Simulation summary

crystal & system & method & remark & closest Cl(ads)–Al(surf) contact [Å] & r(Al–C) within the adsorbate [Å] & r(Al–Cl) within the adsorbate [Å] \\
\hline
adsorbed Al(CH$_3$)$_2$Cl on Al-terminated Al$_3$Ta(110) carrying 15.1 pre-adsorbed F per nm² & A = 1.4 nm² & rev-vdW-DF2 & the surface itself rearranges; the layer rearranges into a lower form than its reference; the layer has a lower arrangement that the search missed; the search may have missed a lower arrangement of the layer; may include a further rebuilding of the surface & 2.21 & 1.94 & 2.44 \\